Calculated properties

Within PBEsol, Fe2Co3Si3 [Amm2] is found to have a crystal density of 7.488 g/cm3, a mean nearest-neighbour (NN) spacing of 2.338 Å, a unit-cell edge length a of 3.633 Å, a lattice parameter b of 7.270 Å, a lattice parameter c of 6.260 Å and a mean interatomic distance between iron and its 8 nearest neighbouring atoms of 2.406 Å.

Within HSE06, CsRb2CrF6 [Fm-3m, #225] is found to have a crystal density of 3.795 g/cm3, a mean nearest-neighbour (NN) spacing of 2.283 Å, a unit-cell edge length a of 9.369 Å, a mean interatomic distance between rubidium and its 6 nearest neighbouring atoms of 3.340 Å and a mean interatomic distance between cesium and its 6 nearest neighbouring atoms of 2.773 Å.

Within r2SCAN+rVV10, ordered MoS0.5Se1.5 [Pm, #6] is found to have a crystal density of 6.190 g/cm3, a mean nearest-neighbour (NN) spacing of 2.478 Å, a unit-cell edge length a of 5.927 Å, a lattice parameter b of 3.260 Å, a lattice parameter c of 6.398 Å and a ∠(a, c) of the conventional cell of 90.09 °.

ordered Cu2GeSe0.5S0.5Te2 [Cm, #8] was studied in r2SCAN, where its crystal density equals 5.791 g/cm3, its mean nearest-neighbour (NN) spacing equals 2.415 Å, its unit-cell edge length a equals 7.035 Å, its lattice parameter b equals 12.33 Å, its lattice parameter c equals 7.035 Å and its ∠(a, c) of the conventional cell equals 106.4 °.

Within HSE06+D3, Hg6As3PCl4 [P1, #1] is found to have a crystal density of 6.503 g/cm3, a mean nearest-neighbour (NN) spacing of 2.421 Å, a unit-cell edge length a of 6.175 Å, a lattice parameter b of 8.438 Å, a lattice parameter c of 8.855 Å and a mean interatomic distance between arsenic and its 3 nearest neighbouring atoms of 2.486 Å.

IrRh2S8 [P-1, #2] was studied in r2SCAN, where its crystal density equals 5.917 g/cm3, its mean nearest-neighbour (NN) spacing equals 2.185 Å, its unit-cell edge length a equals 5.676 Å, its lattice parameter b equals 5.688 Å, its lattice parameter c equals 5.690 Å and its mean interatomic distance between iridium and its 6 nearest neighbouring atoms equals 2.383 Å.

Within PBEsol, ordered Sn0.5GeSi3.5C [Cm, #8] is found to have a crystal density of 3.864 g/cm3, a mean nearest-neighbour (NN) spacing of 2.121 Å, a unit-cell edge length a of 13.76 Å, a lattice parameter b of 3.603 Å, a lattice parameter c of 8.749 Å and a ∠(a, c) of the conventional cell of 106.2 °.

Within HSE06, ordered Ba0.5Sr1.5NiH4 [Amm2, #38] is found to have a crystal density of 4.122 g/cm3, a mean nearest-neighbour (NN) spacing of 2.050 Å, a unit-cell edge length a of 5.438 Å, a lattice parameter b of 5.436 Å, a lattice parameter c of 14.33 Å and a mean interatomic distance between strontium and its 8 nearest neighbouring atoms of 2.594 Å.

CuNiAl4Ru4 [P4/m] was studied in r2SCAN, where its crystal density equals 8.174 g/cm3, its mean nearest-neighbour (NN) spacing equals 2.539 Å, its unit-cell edge length a equals 6.565 Å, its lattice parameter c equals 2.990 Å, its mean interatomic distance between copper and its 14 nearest neighbouring atoms equals 2.729 Å and its mean interatomic distance between nickel and its 14 nearest neighbouring atoms equals 2.724 Å.

Within r2SCAN+D3(BJ), Zr2TaSe2S3Te [Cm, #8] is found to have a crystal density of 5.732 g/cm3, a mean nearest-neighbour (NN) spacing of 2.571 Å, a unit-cell edge length a of 18.94 Å, a lattice parameter b of 3.641 Å, a lattice parameter c of 6.263 Å and a ∠(a, c) of the conventional cell of 90.88 °.

TaNb3Co4P4 [Pm] was studied in r2SCAN, where its crystal density equals 9.033 g/cm3, its mean nearest-neighbour (NN) spacing equals 2.337 Å, its unit-cell edge length a equals 6.101 Å, its lattice parameter b equals 3.573 Å, its lattice parameter c equals 6.908 Å and its ∠(a, c) of the conventional cell equals 90.03 °.

Within r2SCAN, LaYMg2Cd4 [P4/mmm] is found to have a crystal density of 6.204 g/cm3, a mean nearest-neighbour (NN) spacing of 3.134 Å, a unit-cell edge length a of 5.150 Å, a lattice parameter c of 7.328 Å, a mean interatomic distance between cadmium and its 8 nearest neighbouring atoms of 3.161 Å and a mean interatomic distance between magnesium and its 8 nearest neighbouring atoms of 3.161 Å.

BeCuSeTe [Cc, #9] was studied in r2SCAN, where its crystal density equals 5.479 g/cm3, its mean nearest-neighbour (NN) spacing equals 2.322 Å, its unit-cell edge length a equals 7.887 Å, its lattice parameter b equals 7.890 Å, its lattice parameter c equals 6.600 Å and its ∠(a, c) of the conventional cell equals 124.5 °.

Within PBEsol, ordered Ta0.25Nb0.75Fe3 [Im-3m, #229] is found to have a crystal density of 9.868 g/cm3, a mean nearest-neighbour (NN) spacing of 2.560 Å, a unit-cell edge length a of 7.245 Å, a mean interatomic distance between niobium and its 12 nearest neighbouring atoms of 2.561 Å and a mean interatomic distance between tantalum and its 12 nearest neighbouring atoms of 2.563 Å.

Within rVV10, ordered SrPb2I5.5Br0.5 [Pm, #6] is found to have a crystal density of 5.344 g/cm3, a mean nearest-neighbour (NN) spacing of 3.246 Å, a unit-cell edge length a of 8.052 Å, a lattice parameter b of 4.651 Å, a lattice parameter c of 20.75 Å and a ∠(a, c) of the conventional cell of 97.38 °.

Ti4Fe2Ir4Pd2Zn3Ga [Fmm2] was studied in r2SCAN, where its crystal density equals 11.71 g/cm3, its mean nearest-neighbour (NN) spacing equals 2.585 Å, its unit-cell edge length a equals 8.422 Å, its lattice parameter b equals 8.437 Å, its lattice parameter c equals 12.38 Å and its mean interatomic distance between zinc and its 14 nearest neighbouring atoms equals 2.789 Å.